DFT results

P incorporated on the C sublattice (site 1 of 4) in trigonal C2 Ge1 Si2 Sn1 [P3m1] (1 in every 12 substituted) was studied in PBEsol, where its length of lattice vector a equals 3.537 angstrom, its cell length c equals 17.57 angstrom, its ⟨dNN⟩ (dopant site, 4-fold coordination) equals 2.344 angstrom and its relative variation of the volume per atom equals 3.161 %.
Within LDA, Br incorporated on the Te sublattice in trigonal ZrTe₂ (zirconium ditelluride) [P3̄m1] (-0.75% equibiaxial strain parallel to (0001), Br doping level 25%) is found to have a density of states N(E) averaged over approximately EF ± 0.4 eV of 0.478 states/eV per atom.